Computed values

According to PBE, face-centered cubic Pd (001) (17.7 Å thick film) has a surface energy of 1.50 J/m2. As measured, Pd (fcc, Fm-3m) has a mean surface energy of 2.1 J/m². According to AM05, Zr₂AlN MAX phase (10-10) (8.4 Å thick film) (remark: doubtful: it includes the strain energy of another functional's geometry) has a surface energy of 2.41 J/m2. At the r2SCAN level, a neutral Sn-on-Ge antisite (site 6 of 7) in SnGe7 in R3m (32-atom cell) shows a density of states within about 0.4 eV of the Fermi level of 0.046 states/eV per atom. At the WC level, antimony on the germanium site in a sheet of SiGeS₂Se₂ (25% Sb doping) shows a density of states within about 0.4 eV of the Fermi level of 0.139 states/eV per atom. According to r2SCAN, orthorhombic NbWSi₄ (100) in Cmmm (4.6 Å thick film) (remark: doubtful: it includes the strain energy of another functional's geometry) has a surface energy of 2.10 J/m2. At the PBE level, Cd6S4TeSe in C222 shows a longitudinal speed of sound in a polycrystal of 3.739 km/s, a transverse speed of sound in a polycrystal of 1.794 km/s and an elastic Debye temperature of 197.4 K. According to AM05, tetragonal Pb₄FeRuTa₂O₁₂ in I4/mmm has a density of states within about 0.4 eV of the Fermi level of 0.190 states/eV per atom, a spin polarisation near the Fermi level of -62.70 % and a largest spin moment on one atom of 3.713 μB. According to LDA, a sheet of CrTaTe4 in Pmn21 (2 layers) has a density of states within about 0.2 eV of the Fermi level of 0.341 states/eV per atom, a spin polarisation near the Fermi level of -27.95 % and a largest spin moment on one atom of 2.889 μB. According to PBE+D3(BJ), rhombohedral Cs₄NaLiGa₂Cl₁₂ in R3m has a mean electron mass of 0.79 m_e. According to PBE, the (110) surface of B2 RuAl in Pm-3m (10.6 Å film) has a surface energy of 2.26 J/m2. At the PBE level, δ′-NbN (10-10) (7.8 Å thick film) shows a surface energy of 2.15 J/m2. According to rev-vdW-DF2, antimony on the cadmium site in beta-CdH₂O₂ (sublattice concentration 1/9) has a substitution energy of 1.45 eV. At the PBEsol level, a film with its surfaces parallel to the (001) planes of Na₃PS₄ (ca. 14 Å thick, in the ordered crystal's own setting, outermost S sites occupied by Se) shows an electron affinity of 3.63 eV. At the PBEsol level, the (110) surface of CsCl-type RbI in Pm-3m (12.3 Å film) shows a mean distance to the nearest neighbour of 3.728 Å, a distance between the film's outermost nuclei of 9.281 Å and a shortest distance between two atoms of 3.700 Å. According to PBEsol, tetragonal CsKH₂F₄ (100) in I422 (5.9 Å thick film) (remark: doubtful: the cells may differ in a second way, such as a distortion that only some of them made, so their differences needn't come from the stated change) has a surface energy of 0.11 J/m2. According to PBE, a film with its surfaces parallel to the (0001) planes of Co (thickness: approx. 8 Å) has a net moment of 1.66 μB/atom. According to PBEsol, monoclinic Zr₃Ge₃N₈ in C2 has a mean electron mass of 0.74 m_e. At the r2SCAN+rVV10 level, a neutral hydrogen interstitial in trigonal InGaAlN₃ in P3m1 (24-atom cell, μi = μi(pure element)) (remark: doubtful: it includes the strain energy of another functional's geometry) shows a defect formation energy of 2.11 eV. At the PBEsol level, CdHgSTe in P3m1 shows a volume of 29.7 Å³/atom. At the r2SCAN level, orthorhombic Tl₆SiGeF₁₄ in Cmmm shows a mean electron mass of 0.49 m_e. At the PBE level, monoclinic GaAlO₃ in Cm shows a lattice constant a of 12.19 Å, a lattice constant b of 3.011 Å, a lattice constant c of 5.793 Å, a density of 4.658 g/cm³, a mean distance to the nearest neighbour of 1.843 Å and a β of the conventional cell of 103.9 °. According to PBEsol, trigonal HfSiC₂ in P3m1 has a volume of 13.0 Å³/atom. According to PBE+D3, monoclinic In₂Ga₂SSe₃ in Cm has a hole mass (harmonic mean over directions) of 0.160 m_e. At the PBE+D3(BJ) level, a neutral selenium vacancy defect (site 1 of 3) in nevskite (BiSe) (36 atoms per supercell) shows a mean outward shift of the defect site's first shell of neighbours of -0.253 Å and a largest shift of a host atom of 0.254 Å.